Computed values

- a free-standing (100) film of 6 cation layers cut from monoclinic (P21/c) HfO2, at +3% biaxial strain, bare: r2SCAN+rVV10 (remark: not checked against measurements; the k-mesh can miss a band edge) electron affinity (from the bulk band edge, mean of both faces) 3.54 eV
- substrate-free Hf0.5Zr0.5O2 film 6 cation layers thick, cut parallel to the (001) plane of the monoclinic P21/c crystal, Hf and Zr in alternate planes, with 2 NH3 taken up on each face per 27 Å² cell: r2SCAN+rVV10 (remark: not checked against measurements; the lowest empty level may be a vacuum state; sensitive to the arrangement of H; the k-mesh can miss a band edge) electron affinity (face with the higher vacuum level) 0.75 eV, electron affinity (face with the lower vacuum level) 0.57 eV, calculated band gap (counting any surface states) 3.7 eV